DFT results

Calculations on an isolated Mo adatom on Cu(111) whose top layer contains Ni at a fraction of 1/4 with DFT-PBEsol (remark: the same calculation in r2SCAN+rVV10 missed its lab check on metal adatoms; the added element's arrangement is assumed) yield an adatom adsorption energy E_ads (gas-phase atom as zero, negative if bound) of -3.395 eV.
With RPBE, we obtain for an isolated Cu adatom on Ru(0001) whose top layer contains Au at a fraction of 1/4 (remark: the same calculation in r2SCAN+rVV10 missed its lab check on metal adatoms; the added element's arrangement is assumed) an adatom adsorption energy E_ads (gas-phase atom as zero, negative if bound) of -2.693 eV.
Calculations on one Cu atom adsorbed on the W(110) slab with an applied equibiaxial tensile strain of 3% with RPBE (remark: the same calculation in r2SCAN+rVV10 missed its lab check on metal adatoms) yield an adatom adsorption energy E_ads (gas-phase atom as zero, negative if bound) of -3.133 eV.